{"formula": "SiHCl3 adsorbed on Ru/Si-terminated CsCl-type RuSi(110) precovered with 16.5 Ru per nm²", "case": "0.97 nm² cell", "xc": "optB88-vdW//rev-vdW-DF2", "remark": "the same calculation in rev-vdW-DF2 missed its lab check on clean surfaces; the program warned about an electronic state; an adsorbed state may be short-lived; it may split as it lands", "ΔE_ads (negative for stable adsorption) [eV]": -0.74}
{"formula": "gaseous ScCl3(C2H4)", "case": "name: trichloro(ethylene)scandium", "xc": "binary-encounter-Bethe (BEB) theory on G0W0 levels//ωB97X-D3(BJ)", "remark": "not checked against measurements", "total electron-impact ionization cross section at 100 eV [Å²]": 18.2, "total electron-impact ionization cross section at 200 eV [Å²]": 14.2, "total electron-impact ionization cross section at 500 eV [Å²]": 8.18, "total electron-impact ionization cross section at 1000 eV [Å²]": 4.92}
{"formula": "an O vacancy near the interface of SiO2 on Si(110)", "case": "5.0 Å into the amorphous SiO2 from interface 1, total charge 0, reaction: Si-Si + H2 → Si-H + H-Si", "xc": "HSE06 + transition-state theory with a kT/h prefactor", "remark": "one path at one site in one model; not checked against measurements", "log10 kf (kf in s⁻¹, ZPE-corrected) at 125 °C": -13.5, "log10 kf (kf in s⁻¹, ZPE-corrected) at 400 °C": -2.5, "log10 of the ZPE-corrected reverse rate constant in s⁻¹ at 125 °C": -18.8, "log10 of the ZPE-corrected reverse rate constant in s⁻¹ at 400 °C": -5.6}
{"formula": "3C-SiC", "sg": "F-43m", "case": "Ag on Si's site, in its lowest form at each charge", "xc": "r2SCAN", "remark": "not checked against measurements", "triply degenerate eigenvalue of the elastic dipole tensor (q = 0, > 0 for dilatation of the crystal) [eV]": 12.2}